Computed values

At the ωB97X-D3(BJ) level, gaseous GaMe2(OCH2CF3)⁺ (doublet, cation of: dimethyl(2,2,2-trifluoroethoxo)gallium) shows a maximum Hirshfeld α − β electron population of any one Me ligand of 0.68 and a Hirshfeld spin population on the 2,2,2-trifluoroethoxo ligand of 0.07.
According to DFT-r2SCAN, amorphous HfAl2O5 with one added Mo atom (charge q = +4, EF − E_VBM = Eg/2, mean of the per-cell minimum-energy sites) (remark: not checked against measurements; a learned potential made the glass; the glass settled further in some cells) has an incorporation energy with respect to bulk Mo of 2.86 eV and a solution energy with a gas-phase Mo atom as reference of -2.76 eV.
At the r²SCAN on r²SCAN+rVV10 geometries level, intact adsorbed AlMe2Cl on clean surface of Al2O3 in the amorphous phase (at a coverage of 0.90/nm²) (remark: one small patch, and a learned potential made the glass; at best metastable, as a reacted form is lower) shows an adsorption-induced vacuum level shift ΔE_vac (relative to the surface without adsorbate) of -0.02 eV.
At the detailed balance with unit sticking on r²SCAN+rVV10//rev-vdW-DF2 level, CH3F on Si-terminated C54-TiSi2(111) (remark: the same calculation in rev-vdW-DF2 missed its lab check on binding energies) shows a log10(k_des/s⁻¹) at 200 °C of 12.2, a log10(k_des/s⁻¹) at 300 °C of 12.4 and a log10(k_des/s⁻¹) at 400 °C of 12.5.
According to B2GP-PLYP-D3(BJ)//ωB97X-D3(BJ), the CO⁺ + Mo(CO)3(NH3) + 2e⁻ fragmentation channel of gas-phase Mo(CO)4(NH3) under electron impact (remark: not checked against measurements) has a thermochemical threshold Eth(0 K) of 15.65 eV.
According to RPBE, a •N≡Ga3 center near the interface of Al2SiO5 on GaN(0001) (1.1 Å into the GaN from interface 2, the N face, (000-1), of GaN against Al2SiO5, total charge 0, reaction: N• + H2 → N-H + H) (remark: one path at one site in one model; a doubtful saddle; no saddle lies above both ends; the released atom ends up bonded, not free; not checked against measurements) has a transition-state energy relative to the isolated neutral dangling bond and gas-phase H2 of 1.17 eV.
According to PBE0-D3(BJ)//ωB97X-D3(BJ), the gas-phase ion-pair formation e⁻ + SnHCl3 → SnHCl2⁺ + Cl⁻ + e⁻ (remark: not checked against measurements) has a thermochemical threshold Eth(0 K) of 8.40 eV.
At the DFT-PBEsol level, the band of the Si-O stretch of OH bonded to Si (mixed with the motion of the slab's own bonds; 2 modes per cell) at the reacting site before the step Hf-O-H* + SiCl4 → Hf-O-SiCl3* + HCl (earlier: HfCl4 binds at O-H and loses Cl as HCl, then H2O replaces the grafted group's Cl with OH, releasing HCl (three times)) on hydroxylated α-cristobalite SiO2(101) (single silanols, 4.9 OH/nm²) (in-plane cell area of 1.6 nm²) shows a d_avg of the bonds involved in the stretching mode of 1.623 Å.
According to DFT-r2SCAN, wurtzite Al0.67Sc0.33N with Ca on 2.08% of the cation sites and Hf on 2.08% of the cation sites (stress-free, one quasi-random Al30Sc16HfCaN48 cell, single domain) (remark: not checked against measurements) has a piezoelectric stress coefficient e33 of 2.47 C/m², a piezoelectric stress coefficient e31 of -0.68 C/m², a piezoelectric stress coefficient e15 of -0.23 C/m² and a piezoelectric stress constant e31,f of a clamped thin film of -2.28 C/m².
According to harmonic transition-state theory on rev-vdW-DF2, protonation of adsorbed acac by CH3OH* to form Hacac* and CH3O* on Ni(111) (Hacac: acetylacetone (enol), acac: acetylacetonate) (remark: this method missed its lab check on barriers) has a log10 of the forward rate constant in s⁻¹ at 200 °C, per site at unit coverages of 11.7, a log10 of the forward rate constant in s⁻¹ at 300 °C, per site at unit coverages of 11.7, a log10 of the forward rate constant in s⁻¹ at 400 °C, per site at unit coverages of 11.8 and a log10 of the site-normalized backward rate constant in s⁻¹ at unit coverages, 300 °C of 11.3.
At the rev-vdW-DF2 level, *MoOCl3 → *MoOCl2 + *Cl over Mo(321) (remark: this method puts whole depositions too far uphill) shows a reaction energy relative to isolated adsorbed species, without coadsorbate interactions of -0.79 eV.
According to RPBE, Si (Fd-3m) (under a constant hydrostatic tension of 2 GPa, in tension along [100], other stresses relaxed, stress and strain counted from the hydrostatic state) (remark: not checked against measurements) has a tensile σ_ideal (first true-stress peak) of 24.2 GPa and an engineering strain corresponding to the ideal tensile strength of 27.5 %.